First-principles data

## Ti3Co2PdGe3 (Amm2)
PBEsol results
theoretical bandgap energy: 0.00 eV